Simulation summary

hexagonal HfZrAl [P6₃/mmc] | DFT-r2SCAN | atomic volume 20.1 Å³ per atom